First-principles data

[SCAN+rVV10] CdSrSc4O8 (P-31m): formation enthalpy = -3.02 eV/atom
[SevenNet-0 (machine-learned potential)] orthorhombic GaGdO3 (Cmcm, no. 63): formation enthalpy = -2.62 eV/atom
[MACE-MPA-0 (machine-learned potential)] CrGa (P21): formation enthalpy = 0.06 eV/atom
[PET-OMat-S (machine-learned potential)] rhombohedral MnFe (R-3m, no. 166): formation enthalpy = 0.04 eV/atom
[PET-OMAD-S (machine-learned potential)] cubic WZn6 (Fm-3m, no. 225): formation enthalpy = 0.05 eV/atom
[PET-OMat-S (machine-learned potential)] orthorhombic CrRu2ZnHg (Pmmn, no. 59): formation enthalpy = 0.16 eV/atom
[PET-MAD-S 1.6 (machine-learned potential)] AgI4 (C2/m) (remark: doubtful: it includes the strain energy of another functional's geometry): formation enthalpy = -0.25 eV/atom
[MS1] orthorhombic Hf2V2SiGe (Cmmm, no. 65) (remark: doubtful: it includes the strain energy of another functional's geometry): formation enthalpy = -0.68 eV/atom
[HSE] Eu4MgIn3 (R-3m): formation enthalpy = -0.41 eV/atom
[HSE] MgHgSn2Sb4 (I-4): formation enthalpy = -0.12 eV/atom
[GGA-PBEsol] tetragonal Ta2PdSi2 (P4/mbm, no. 127): formation enthalpy = -0.54 eV/atom
[GGA-PBEsol] RbKS (Pnma): formation enthalpy = -1.07 eV/atom